First-principles data

optB88-vdW gives Ba$_{4}$BiSe$_{2}$ (space group I4$_{1}$/amd) a near-Fermi-level density of states (DOS, window half-width ≈ 0.4 eV) of 0.674 states/eV per atom.